Compound  Symmetry  Theory  Result
Li7TlCo8C32O32  R3m  HSE06 hybrid DFT  calculated band gap in the presence of spin-orbit coupling 3.80 eV
Mg5Ga6SnSe9S6  P31m  HSE06+D3  calculated band gap in the presence of spin-orbit coupling 0.58 eV; ρ 4.42 g/cm3; E_compound − E_competing phases 41 meV per atom
La3ThW6O24  P1  HSE06 hybrid DFT  calculated band gap in the presence of spin-orbit coupling 1.36 eV; E_compound − E_competing phases 29 meV per atom
Ca7Ag16CdTe16  P2/m  HSEsol  calculated band gap in the presence of spin-orbit coupling 0.70 eV; ρ 6.54 g/cm3; E_compound − E_competing phases 13 meV per atom